1. karrooite (magnesium dititanate), H interstitial: DD-RSH-CAM (remark: further charges may be stable) trap depth E$_c$ − E$_t$ (+/0) 1.45 eV
2. LHO pyrochlore, Hf self-interstitial: r2SCAN with HSE06 band edges (remark: further charges may be stable) trap depth E$_c$ − E$_t$ (2+/2-) 1.36 eV
3. corundum-type diindium trioxide [R$\bar{3}$c, #167], C replacing O: r2SCAN with HSE06 band edges trap depth E$_c$ − E$_t$ (3+/2+) 0.17 eV, trap level E$_t$ − E$_v$ (2+/-) 2.60 eV, trap depth E$_c$ − E$_t$ (2+/-) 0.14 eV
4. B-ditantalum pentoxide [C2/c, #15], Nb replacing Ta: r2SCAN with HSE06 band edges (remark: further charges may be stable) trap depth E$_c$ − E$_t$ (0/-) 0.39 eV